PET-MAD-S 1.6 (machine-learned potential) run on In2V3TiC2 (space group No. 156) finished: incompressibility = 132 GPa